Computed values

an intermediate of the gas-phase ligand exchange Ni(CH3)Cl + Al(CH3)3 → Ni(CH3)2 + Al(CH3)2Cl, triplet, with both the old and the new bonds by PBE0-D3(BJ)//ωB97X-D3(BJ) (remark: not checked against measurements) → relative enthalpy ΔH at 298 K (isolated reactants taken as zero) -128.6 kJ/mol